Computed values

Compound, Symmetry, Theory, Result
CsLi2(OH)3, "P21/m, monoclinic", r²SCAN, electronic dielectric constant 2.55; minimum optical vibrational frequency 55 1/cm; highest Γ-point phonon frequency including LO–TO splitting 3822 1/cm; in-phase vibration frequency of Li and its periodic replicas 445 1/cm
Li4MoO5, "P-1, triclinic", HSE06, electronic dielectric constant 3.74; lowest Γ-point optical vibrational wavenumber 79 1/cm; highest Γ-point phonon frequency including LO–TO splitting 892 1/cm
KLi2BN2, I4/mmm, r²SCAN, electronic dielectric constant 3.32; minimum optical vibrational frequency 99 1/cm; highest Γ-point phonon frequency including LO–TO splitting 1794 1/cm; dielectric factor 1/ε∞ − 1/ε0 in the Fröhlich coupling 0.211
λ-LaBO3, -, r²SCAN, electronic dielectric constant 3.58; lowest Γ-point optical vibrational wavenumber 102 1/cm; highest Γ-point phonon frequency including LO–TO splitting 1390 1/cm; mean wavenumber of the polar vibrational modes 188 1/cm
LiLa2SbO6, "R-3, rhombohedral", PBEsol, electronic dielectric constant 4.66; lowest Γ-point optical vibrational wavenumber -40 1/cm; highest Γ-point phonon frequency including LO–TO splitting 674 1/cm
Hg(IO3)2, P21, r²SCAN, electronic dielectric constant 4.29; lowest Γ-point optical vibrational wavenumber 33 1/cm; highest Γ-point phonon frequency including LO–TO splitting 802 1/cm; mean wavenumber of the polar vibrational modes 73 1/cm
layered perovskite K2MgF4, -, r²SCAN, electronic dielectric constant 1.96; minimum optical vibrational frequency 117 1/cm; highest Γ-point phonon frequency including LO–TO splitting 551 1/cm
RhGeSi2As3, "P1, triclinic", r²SCAN, electronic dielectric constant 18.02